Simulation summary

We ran r2SCAN meta-GGA on LiMgAlH6 in P321 and found that its crystal density is 1.35 g/cm3, its formation energy with respect to competing phases is -12 meV atom⁻¹ and its cohesive energy E_c is 2.57 eV/atom.
When AgBiSCl2 in Cmcm is calculated with r²SCAN+rVV10, the crystal density is 5.89 g/cm3, the formation energy with respect to competing phases is -21 meV atom⁻¹ and the cohesive energy E_c is 3.09 eV/atom.
In the lab, NiSb2 (Pnnm) shows a density of 8.01 g/cm³ (marcasite, from X-ray cell). We ran r2SCAN meta-GGA on NiSb2 in Pnnm and found that its crystal density is 7.92 g/cm3, its formation energy with respect to competing phases is -22 meV atom⁻¹, its cohesive energy E_c is 3.44 eV/atom and its total DOS at the Fermi energy is 0.42 per eV per atom.
We ran r²SCAN+U on Na4ZnO3 in Cc (no spin) and found that its crystal density is 2.91 g/cm3.
When Cu7Mn11O24 in P1 is calculated with r²SCAN+U+rVV10, the crystal density is 5.48 g/cm3, the formation energy with respect to competing phases is 25 meV atom⁻¹ and the total DOS at the Fermi energy is 0.06 per eV per atom.
Experimentally, CaSiO3 (P-1) has a density of 2.905 g/cm³ (wollastonite, triclinic). When wollastonite (CaSiO3) in P-1 is calculated with r2SCAN meta-GGA, the crystal density is 2.91 g/cm3, the formation energy with respect to competing phases is -28 meV atom⁻¹ and the cohesive energy E_c is 6.33 eV/atom.
When Li2MoO4 (R-3) is measured, the density is 3.03 g/cm³ (single crystal). We ran r²SCAN+U on Li2MoO4 in R-3 and found that its crystal density is 3.07 g/cm3 and its formation energy with respect to competing phases is -58 meV atom⁻¹.
We ran r2SCAN meta-GGA on Si2Se in Cmcm and found that its crystal density is 3.18 g/cm3 and its formation energy with respect to competing phases is 54 meV atom⁻¹.
When K2NaSb in P6_3/mmc is calculated with r2SCAN meta-GGA, the crystal density is 2.47 g/cm3, the formation energy with respect to competing phases is -15 meV atom⁻¹ and the cohesive energy E_c is 1.92 eV/atom.
When Ga2TiO5 in Cmcm is calculated with r2SCAN meta-GGA, the crystal density is 5.00 g/cm3, the formation energy with respect to competing phases is 43 meV atom⁻¹ and the cohesive energy E_c is 5.58 eV/atom.
We ran r2SCAN meta-GGA on Tb2Rh9B6 in P6/mmm and found that its crystal density is 9.50 g/cm3, its formation energy with respect to competing phases is -30 meV atom⁻¹ and its total DOS at the Fermi energy is 0.18 per eV per atom.
When Ti8Nb in C2/m is calculated with r2SCAN meta-GGA, the crystal density is 5.02 g/cm3, the formation energy with respect to competing phases is 31 meV atom⁻¹, the cohesive energy E_c is 4.85 eV/atom and the total DOS at the Fermi energy is 0.76 per eV per atom.
When Lu2Sn2O7 in Fd-3m is calculated with r2SCAN meta-GGA, the crystal density is 8.50 g/cm3, the formation energy with respect to competing phases is -18 meV atom⁻¹ and the cohesive energy E_c is 5.98 eV/atom.
We ran r2SCAN meta-GGA on Ag3Ga in P-6m2 and found that its crystal density is 9.59 g/cm3, its formation energy with respect to competing phases is 23 meV atom⁻¹, its cohesive energy E_c is 2.85 eV/atom and its total DOS at the Fermi energy is 0.23 per eV per atom.
We ran r²SCAN+U on Ni2V8O15 in C2/c and found that its crystal density is 5.10 g/cm3, its formation energy with respect to competing phases is 19 meV atom⁻¹ and its total DOS at the Fermi energy is 0.14 per eV per atom.
When Nb4AlC2 in P6_3/mmc is calculated with r2SCAN meta-GGA, the crystal density is 6.98 g/cm3, the formation energy with respect to competing phases is -5 meV atom⁻¹, the cohesive energy E_c is 6.97 eV/atom and the total DOS at the Fermi energy is 0.25 per eV per atom.